[DFT-r2SCAN] Mg₂IrGe₂(112̄) surface (#12): E_vac − EF = 4.2 eV
[RPBE] CePt2In6Pb (I4/mmm), (118) surface: E_vac − EF = 3.7 eV
[DFT-r2SCAN] Ti₃NbAl₂(011̄2) surface (#164): E_vac − EF = 4.1 eV
[DFT-r2SCAN] Ba₃Ag₄Cd₄(114) surface (#71): E_vac − EF = 2.8 eV
[r2SCAN+rVV10] Hf₄ON(001) surface (#10): E_vac − EF = 4.4 eV
[r2SCAN+rVV10] LiSc₃Pt₄(001) surface (#123): E_vac − EF = 3.1 eV
[DFT-r2SCAN] Sc₄N(110) surface (#15): E_vac − EF = 3.2 eV
[DFT-r2SCAN] RuIn₂(011) surface (#70): E_vac − EF = 4.4 eV